First-principles data

- Ca2Zn2Sb2O in No. 194: GGA-PBEsol computed E_gap 0.44 eV
- Hf3Cu2Zn in No. 123: PET-OMat-S (machine-learned potential) C44 53.30 GPa, polycrystalline Poisson's ratio ν (Hill average) 0.377, longitudinal acoustic velocity (polycrystalline average) 3.731 km s⁻¹, shear sound speed (polycrystalline) 1.659 km s⁻¹, Debye temperature from elastic constants 215.6 K
- RaSrPd2O6 in No. 156: TM (remark: doubtful) hole conductivity effective mass (directional harmonic mean) 2.889 mₑ
- In2S in Cmcm: vdW-DF-C09 cell volume per atom 24.7 Å3/atom
- CsRbV2As4 in No. 216: r²SCAN density of electronic states g(E) within roughly 0.2 eV on either side of the Fermi level 0.522 states/eV per atom
- KCdCl2Br in No. 123: r²SCAN effective mass of electrons 0.25 mₑ
- open-framework silicon (Si24), +2.25% shear strain between [010] and [001]: r²SCAN energy difference ΔE with respect to the unstrained lattice 1.259 meV atom⁻¹, τ 0.827 GPa
- Cu5AgSi in P4/mmm: GGA-PBEsol E_f 0.06 eV per atom
- CrB-type strontium monosilicide: LAK density of electronic states g(E) within roughly 0.2 eV on either side of the Fermi level 0.260 states/eV per atom
- AgBiF4 in No. 141, +2.4% biaxial strain in the (001) plane: HSE cell volume per atom 15.9 Å3/atom
- KTaAs2 in No. 122, -0.8% biaxial strain in the (001) plane: GW (G0W0 from HSE06) computed E_gap 1.08 eV
- PtAgZn2 in No. 225: WC density of electronic states g(E) within roughly 0.2 eV on either side of the Fermi level 0.300 states/eV per atom, mean carrier speed at the Fermi energy 11.15 10⁵ m/s
- ThOsH6 in No. 166, at 6 GPa: PBEsol0 (remark: without LO-TO splitting) highest optical phonon frequency at Γ 2169 1/cm
- Fr2AsOCl4F in I4mm, -1.6% uniaxial strain along [001]: r²SCAN (remark: without LO-TO splitting) highest optical phonon frequency at Γ 856 1/cm
- ZrAuLi in No. 107, on the lattice of ZrAuCu: DFT-LDA mean carrier speed at the Fermi energy 2.054 10⁵ m/s
- NaHgSbSe4 in No. 82, on the lattice of NaHgSbS4: HSE12s lowest optical phonon frequency at Γ (imaginary shown as negative) 30.04 1/cm